{"formula": "La3B2N4", "sg": "Immm", "case": "r2SCAN structure, axes a < b < c", "xc": "r²SCAN + SOC", "G/A (ballistic) across (001) [×10¹⁵ S/m²]": 0.127, "G/A (ballistic) across (100) [×10¹⁵ S/m²]": 0.211, "G/A (ballistic) across (010) [×10¹⁵ S/m²]": 0.177, "G/A (ballistic) across (110) [×10¹⁵ S/m²]": 0.195, "G/A (ballistic) across (101) [×10¹⁵ S/m²]": 0.203, "G/A (ballistic) across (011) [×10¹⁵ S/m²]": 0.165}